DFT results

NiAs-type AuSn, neutral Sn monovacancy, supercell size: 32 atoms; optB88-vdW; near-Fermi-level density of states (DOS, window half-width ≈ 0.4 eV) 0.386 states/eV per atom
TaSiC$_{2}$ [P3m1, #156], Nb-for-Ta substitution (site 1 of 2), biaxially strained by +1.5% in the ordered crystal's own (0001) plane, 1 out of 8; PBEsol; near-Fermi-level density of states (DOS, window half-width ≈ 0.4 eV) 0.248 states/eV per atom
face-centered cubic Cu, neutral H at an interstitial site, supercell size: 27 atoms; PBEsol; near-Fermi-level density of states (DOS, window half-width ≈ 0.4 eV) 0.287 states/eV per atom
Li$_{9}$Al$_{4}$ [P$\bar{1}$, #2]; r2SCAN; near-Fermi-level density of states (DOS, window half-width ≈ 0.4 eV) 0.239 states/eV per atom